We ran optB88-vdW//rev-vdW-DF2 on the dissociation step AlH₃(N(CH₃)₃)(ad) → AlH₃(ad) + N(CH₃)₃(ad) on the Ru(0001) slab (remark: the same calculation in rev-vdW-DF2 missed its lab check; it probably has a faster way to split) and found that its activation barrier from the adsorbed reactant is 1.28 eV and its energy of the transition state relative to the gas-phase reactant is -2.69 eV.
We ran RPBE//rev-vdW-DF2 on the reaction CH3NH2* → CH2NH2* + H* on Mo(321) and found that its activation barrier from the adsorbed reactant is 0.86 eV and its energy of the transition state relative to the gas-phase reactant is 0.07 eV.